1. wurtzite GaN, P_N defect, charge +1, spin 1/2, about C1 symmetry, nucleus: Ga with 3 N at 1.92 to 1.93 Å and 1 P at 2.23 Å, 2.23 Å from the atom with the most spin: HSE06 nuclear quadrupole coupling constant (NQCC) of gallium-69 11.6 MHz, η_EFG 0.41, site spin magnetisation (Voronoi-cell integration) 0.002 electrons, s-projected spin magnetization within the atom's PAW sphere -0.003 electrons, net p-electron spin within the atom's projector augmented-wave sphere -0.003 electrons, atomic d spin population ρd (PAW sphere) 0.006 electrons
2. ZrHfO4 (Pc), Ga_Hf defect, polar orthorhombic phase, Hf and Zr in alternate (001) planes, charge +1, spin 1, about C1 symmetry, nucleus: Ga with 5 O at 1.90 to 2.04 Å, part of the defect, 2.01 Å from the atom with the most spin: HSE06 (remark: a lower, rearranged state exists) nuclear quadrupole coupling constant (NQCC) of gallium-69 -16.4 MHz, η_EFG 0.84, site spin magnetisation (Voronoi-cell integration) -0.010 electrons, s-projected spin magnetization within the atom's PAW sphere -0.006 electrons, net p-electron spin within the atom's projector augmented-wave sphere -0.010 electrons, atomic d spin population ρd (PAW sphere) 0.001 electrons
3. β-Ga2O3 (C2/m), H_i-N_O, charge +1, spin 1/2, on the O site with 3 Ga at a mean 1.87 Å, about C1 symmetry, nucleus: Ga with 4 O at 1.81 to 1.88 Å, 3.4 Å from the atom with the most spin: HSE06 (remark: this charge is never the stable one) nuclear quadrupole coupling constant (NQCC) of gallium-69 -24.0 MHz, η_EFG 0.85, site spin magnetisation (Voronoi-cell integration) -0.001 electrons, net p-electron spin within the atom's projector augmented-wave sphere -0.001 electrons
4. ZnGaInO4 (P2/m), V_Ga defect, Ga and Zn ordered in rows, charge -2, spin 1/2, about Cs symmetry, nucleus: Ga with 5 O at 1.82 to 2.18 Å, 3.92 Å from the atom with the most spin, mean of 2 alike: DD-PBE0 on HSE06 geometries (remark: this charge is never the stable one; a lower, rearranged state exists; the state is in doubt) nuclear quadrupole coupling constant (NQCC) of gallium-69 -15.9 MHz, site spin magnetisation (Voronoi-cell integration) 0.001 electrons